Formula & System & Method & Remark & Result \\
\hline
amorphous indium zinc oxide with an atomic In:Zn ratio of 1:5 & In atom (neighbours O at 2.13, 2.14, 2.17, 2.18, 2.19 and 2.23 Å; nearest metal Zn at 2.87 Å), defect-free, quenched sample 3 & DFT (r2SCAN) & not checked against measurements; a learned potential made the glass & initial-state In 1s binding-energy shift (relative to its element's mean in the defect-free film) -0.54 eV \\
amorphous In-Zn oxide (In:Zn = 1:2) & In atom (bonded to 6 O; 3.78 Å from the defect) at interstitial H (charge -1; as a hydroxyl; nearest metals In at 2.4 Å, Zn at 2.5 Å, Zn at 2.5 Å, In at 2.6 Å and Zn at 3.4 Å) & DFT (r2SCAN) & not checked against measurements; a learned potential made the glass; it may ionize in a larger cell; metals trap two of the electrons, and in HSE06 such forms are almost never as stable as charge +1; without the cell's charged background, about 0.2 eV higher per unit of positive charge; with the core hole its sign may differ & initial-state In 1s binding-energy shift (relative to its element's mean in the defect-free film) 0.12 eV; initial-state In 1s binding-energy shift (relative to the same atom without the defect) 0.32 eV \\
a-In–Ga–Zn–O with cation ratio In:Ga:Zn = 10:1:1 & In atom (bonded to 5 O; 3.85 Å from the defect) at interstitial H (charge -1; as H on metal; nearest metals In at 1.7 Å, In at 2.0 Å, In at 3.1 Å, In at 3.5 Å and Ga at 3.7 Å) & DFT (r2SCAN) & not checked against measurements; a learned potential made the glass; usually not the lowest form at this charge; without the cell's charged background, about 0.2 eV higher per unit of positive charge; with the core hole its sign may differ & initial-state In 1s binding-energy shift (relative to its element's mean in the defect-free film) 0.28 eV; initial-state In 1s binding-energy shift (relative to the same atom without the defect) 0.02 eV \\
a-In–Ga–Zn–O with cation ratio In:Ga:Zn = 2:1:1 & In atom (bonded to 5 O; to 6 O without the defect; 2.31 Å from the defect) at an O vacancy holding one H (charge +1; as H on metal; the missing O was bonded to 3 In; nearest metals In at 1.9 Å, In at 2.1 Å, In at 2.3 Å, In at 3.1 Å and Ga at 3.3 Å) & DFT (r2SCAN) & not checked against measurements; a learned potential made the glass; without the cell's charged background, about 0.2 eV higher per unit of positive charge; with the core hole its sign may differ & initial-state In 1s binding-energy shift (relative to its element's mean in the defect-free film) 0.31 eV; initial-state In 1s binding-energy shift (relative to the same atom without the defect) -0.03 eV \\
a-In–Ga–Zn–O with cation ratio In:Ga:Zn = 2:1:2 & In atom (with a share of the trapped electrons; neighbours O at 2.17, 2.21, 2.28, 2.29 and 2.33 Å; nearest metal In at 2.84 Å; 3.04 Å from the defect) at interstitial H (charge -1; as a hydroxyl; nearest metals Zn at 2.5 Å, In at 2.7 Å, In at 2.8 Å, In at 3.0 Å and Zn at 3.1 Å) & DFT (r2SCAN) & not checked against measurements; a learned potential made the glass; metals trap two of the electrons, and in HSE06 such forms are almost never as stable as charge +1; includes a lasting rearrangement of the glass; without the cell's charged background, about 0.2 eV higher per unit of positive charge; with the core hole its sign may differ & initial-state In 1s binding-energy shift (relative to its element's mean in the defect-free film) 0.48 eV; initial-state In 1s binding-energy shift (relative to the same atom without the defect) 0.05 eV \\
amorphous indium zinc oxide with an atomic In:Zn ratio of 1:1 & In atom (bonded to 6 O; to 5 O without the defect; 3.80 Å from the defect) at an O vacancy (charge 0; the missing O was bonded to 4 In; nearest metals In at 1.4 Å, In at 2.0 Å, In at 2.4 Å, In at 2.5 Å and Zn at 3.3 Å) & DFT (r2SCAN) & not checked against measurements; a learned potential made the glass; with the core hole its sign may differ & initial-state In 1s binding-energy shift (relative to its element's mean in the defect-free film) -0.05 eV; initial-state In 1s binding-energy shift (relative to the same atom without the defect) 0.04 eV \\
amorphous In-Ga-Zn oxide (In:Ga:Zn = 2:1:3) & In atom (bonded to 6 O; 3.58 Å from the defect) at interstitial H (charge -1; as H on metal; nearest metals In at 1.9 Å, In at 2.0 Å, In at 3.0 Å, Zn at 3.5 Å and Zn at 3.6 Å) & DFT (r2SCAN) & not checked against measurements; a learned potential made the glass; usually not the lowest form at this charge; includes a lasting rearrangement of the glass; without the cell's charged background, about 0.2 eV higher per unit of positive charge; with the core hole its sign may differ & initial-state In 1s binding-energy shift (relative to its element's mean in the defect-free film) 0.03 eV; initial-state In 1s binding-energy shift (relative to the same atom without the defect) 0.06 eV \\
amorphous In-Ga-Zn oxide (In:Ga:Zn = 5:1:6) & In atom (bonded to 5 O; to 6 O without the defect; 2.65 Å from the defect) at an O vacancy (charge 0; the missing O was bonded to 1 In, 1 Ga and 2 Zn; nearest metals Ga at 1.4 Å, Zn at 1.6 Å, Zn at 1.7 Å, In at 2.7 Å and Zn at 3.3 Å) & DFT (r2SCAN) & not checked against measurements; a learned potential made the glass; with the core hole its sign may differ & initial-state In 1s binding-energy shift (relative to its element's mean in the defect-free film) -0.01 eV; initial-state In 1s binding-energy shift (relative to the same atom without the defect) 0.06 eV \\
amorphous In-Zn oxide (In:Zn = 5:1) & In atom (bonded to 5 O; 3.56 Å from the defect) at interstitial H (charge -1; as a hydroxyl; nearest metals Zn at 2.5 Å, Zn at 2.6 Å, In at 2.7 Å, In at 2.7 Å and In at 2.8 Å) & DFT (r2SCAN) & not checked against measurements; a learned potential made the glass; it may ionize in a larger cell; metals trap two of the electrons, and in HSE06 such forms are almost never as stable as charge +1; without the cell's charged background, about 0.2 eV higher per unit of positive charge; with the core hole its sign may differ & initial-state In 1s binding-energy shift (relative to its element's mean in the defect-free film) -0.12 eV; initial-state In 1s binding-energy shift (relative to the same atom without the defect) -0.03 eV \\
a-In–Ga–Zn–O with cation ratio In:Ga:Zn = 2:3:1 & In atom (bonded to 5 O; to 6 O without the defect; 2.78 Å from the defect) at an O vacancy holding one H (charge -1; as H on metal; the missing O was bonded to 1 In, 2 Ga and 1 Zn; nearest metals Ga at 1.6 Å, Ga at 1.8 Å, Zn at 2.5 Å, In at 2.8 Å and Ga at 3.3 Å) & DFT (r2SCAN) & not checked against measurements; a learned potential made the glass; metals trap two of the electrons, and in HSE06 such forms are almost never as stable as charge +1; without the cell's charged background, about 0.2 eV higher per unit of positive charge; with the core hole its sign may differ & initial-state In 1s binding-energy shift (relative to its element's mean in the defect-free film) 0.19 eV; initial-state In 1s binding-energy shift (relative to the same atom without the defect) -0.04 eV \\
amorphous In-Ga oxide (In:Ga = 3:1) & In atom (bonded to 5 O and 1 H; to 6 O without the defect; 2.04 Å from the defect) at interstitial H (charge -1; as H on metal; nearest metals In at 1.8 Å, In at 2.0 Å, Ga at 2.9 Å, In at 3.1 Å and In at 3.3 Å) & DFT (r2SCAN) & not checked against measurements; a learned potential made the glass; usually not the lowest form at this charge; without the cell's charged background, about 0.2 eV higher per unit of positive charge; with the core hole its sign may differ & initial-state In 1s binding-energy shift (relative to its element's mean in the defect-free film) 0.03 eV; initial-state In 1s binding-energy shift (relative to the same atom without the defect) 0.02 eV \\
amorphous In-Ga oxide (In:Ga = 2:1) & In atom (bonded to 5 O; 3.63 Å from the defect) at interstitial H (charge -1; as H on metal; nearest metals In at 1.8 Å, Ga at 2.5 Å, Ga at 2.8 Å, Ga at 2.9 Å and Ga at 3.0 Å) & DFT (r2SCAN) & not checked against measurements; a learned potential made the glass; usually not the lowest form at this charge; includes a lasting rearrangement of the glass; without the cell's charged background, about 0.2 eV higher per unit of positive charge; with the core hole its sign may differ & initial-state In 1s binding-energy shift (relative to its element's mean in the defect-free film) 0.53 eV; initial-state In 1s binding-energy shift (relative to the same atom without the defect) 0.15 eV \\